- ordered CdSe<sub>0.5</sub>S<sub>0.5</sub> (space group P3m1), superlattice, 2/2 stacking: HSE06 calculated density 5.116 g/cm^3, avg. NN distance r<sub>NN</sub> 2.588 Å, unit-cell parameter a 4.259 Å, lattice constant c 13.88 Å, mean interatomic distance between selenium and its 4 nearest neighbouring atoms 2.642 Å, mean interatomic distance between sulfur and its 4 nearest neighbouring atoms 2.572 Å
- PdPtTe<sub>2</sub> (space group P-6m2), superlattice, 4/4 stacking: PBEsol cell volume per atom 21.2 Å³/atom
- Ni<sub>3</sub>GeTe<sub>2</sub>, 2D slab, bilayer, parallel stacking, Te over Ge: OFR2 workfunction 4.26 eV
- V<sub>10</sub>PtRh (space group Pmmm), superlattice, 1/1 stacking: v2-sregTM DOS near E<sub>F</sub> (about ±0.4 eV) 0.857 states/eV per atom
- rock-salt yttrium(III) nitride (space group Fm-3m): RPA@r2SCAN formation energy from the elements -1.93 eV/atom; vs measured: formation enthalpy = -71.5 kcal/mol, or -1.55 eV/atom (fcc, 298 K)
- Ca<sub>2</sub>Cu<sub>2</sub>AsSb (space group Pmma): r2SCAN (remark: doubtful: the gap is so narrow that the bands may be crossed or inverted) calculated band gap 0.02 eV
- Mg4CoCu3 (space group P4/mmm): HSEsol calculated band gap 0.00 eV
- Ir<sub>3</sub>PtCo<sub>2</sub> (space group P3m1): HSE06 DOS near E<sub>F</sub> (about ±0.4 eV) 0.612 states/eV per atom
- Sc4FeCo (space group I422): OFR2 (remark: doubtful: it includes the strain energy of another functional's geometry) formation energy from the elements -0.13 eV/atom
- Ag<sub>5</sub>Sn (space group Cmmm): SevenNet-l3i5 (machine-learned potential) θ<sub>D</sub>^el 144.3 K
- Y<sub>2</sub>Co<sub>3</sub>RuSi<sub>2</sub>Ge<sub>2</sub> (space group Pmm2), superlattice, 1/1 stacking: PBEsol calculated density 7.134 g/cm^3, avg. NN distance r<sub>NN</sub> 2.447 Å, unit-cell parameter a 3.941 Å, unit cell dimension b 3.957 Å, lattice constant c 9.810 Å, mean interatomic distance between germanium and its 5 nearest neighbouring atoms 2.379 Å
- Zr2Sn2S4Se3Te (space group P3m1), 4 + 4 superlattice: OFR2 DOS near E<sub>F</sub> (about ±0.4 eV) 0.180 states/eV per atom
- Rb<sub>2</sub>SrCaAs<sub>2</sub> (space group P-4m2): PBEsol C33 34.84 GPa, C44 5.11 GPa, Poisson's ratio (Hill) 0.305, aggregate compressional wave velocity V<sub>P</sub> 3.118 km/s, shear sound speed (polycrystalline) 1.652 km/s, θ<sub>D</sub>^el 166.0 K
- CoNiAu<sub>2</sub>Cu<sub>2</sub>In<sub>2</sub> (space group P-4m2), superlattice, 1/1 stacking: LDA (remark: not the ground state) net magnetic moment μ 0.10 μB/atom
- HfZr2Rh3 (space group Immm): r2SCAN cell volume per atom 17.8 Å³/atom
- Pd2AgSn (space group Fm-3m): PET-MAD-S 1.6 (machine-learned potential) formation energy from the elements -0.38 eV/atom
- Ti<sub>2</sub>Cu<sub>3</sub> (space group P4/nmm): PBEsol net magnetic moment μ 0.06 μB/atom
- AgPN<sub>2</sub> (space group I-42d): HSE06 (remark: doubtful: two programs disagree under PBEsol) formation energy from the elements -0.17 eV/atom
- FeCl<sub>2</sub> (iron dichloride), 2D slab, bilayer, parallel stacking, Cl over Fe: HSEsol (remark: doubtful: the run may have ended in a false, metastable or unconverged electronic or spin state) highest spin moment of any atom 3.658 Bohr magnetons
- MnNiAl<sub>2</sub> (space group P4/mmm): PBEsol DOS near E<sub>F</sub> (about ±0.4 eV) 0.493 states/eV per atom, spin polarization around the Fermi energy -24.09 %, highest spin moment of any atom 2.103 Bohr magnetons, MAE per atom (> 0 for easy axis) 0.103 meV/atom, magnetocrystalline anisotropy energy density (positive for an easy axis) 1.358 MJ/m³, μ<sub>orb</sub> of the most magnetic element 0.025 Bohr magnetons
- YLuTa<sub>2</sub>S<sub>8</sub> (space group P2/m), superlattice, 1/1 stacking: rVV10 formation energy from the elements -1.48 eV/atom
- La2Ce2Au3Ga (space group Pmm2), 1 + 1 superlattice: PET-OMat-S (machine-learned potential) bulk modulus B<sub>0</sub> 52 GPa
- Zr<sub>4</sub>Mn (space group I4/m): MACE-MPA-0 (machine-learned potential) formation energy from the elements -0.02 eV/atom
- Ni<sub>6</sub>CuAu (space group P2/c), superlattice, 2/2 stacking: LDA (remark: doubtful: differences from other cells or methods may come from unequal k-meshes, smearings or other settings) highest spin moment of any atom 0.528 Bohr magnetons